First-principles data

- orthorhombic MoAg in Pmma: PBEsol formation energy from the elements 0.48 eV atom⁻¹
- Cu4Br3Cl in P-43m: PET-OMAD-S (machine-learned potential) formation energy from the elements -0.33 eV atom⁻¹
- hexagonal VNbC2 in P-6m2: r2SCAN formation energy from the elements -0.48 eV atom⁻¹
- tetragonal TaRuRhAl in P4mm: rev-vdW-DF2 formation energy from the elements -0.65 eV atom⁻¹
- tetragonal TiAl2Ru3 in P4/mmm: LDA (remark: doubtful: it includes the strain energy of another functional's geometry) formation energy from the elements -0.70 eV atom⁻¹
- rhombohedral MgZnTe2 in R3m: LDA formation energy from the elements -0.60 eV atom⁻¹
- trigonal Nb2TiC3 in P-3m1: PBE formation energy from the elements -0.74 eV atom⁻¹
- Cd2HgSeTe2 in I-4m2: PBE+D3 formation energy from the elements -0.45 eV atom⁻¹